Computed values

| Crystal | System | Method | Longest Ni-P bond length in the adsorbate [Å] | Longest F-P bond length in the adsorbate [Å] |
|---|---|---|---|---|
| Ni(PF3)4* on Al/Ni-terminated NiAl(110) precovered with 7.3 CH3/nm² | in-plane cell area 1.64 nm² | rev-vdW-DF2 | 2.10 | 1.59 |